DFT results

compound  symmetry  case  theory  remark  (+1/-1) level relative to the valence band maximum [eV]  (+1/-1) level's depth below the conduction band minimum [eV]
HfO2  Pca21  H on O's site, on the 4a site with 4 Hf + 3 O neighbours at a mean 2.33 Å  HSE  the carriers may be the host's own; the host's gap may be too narrow; this method missed its lab check  4.96  1.12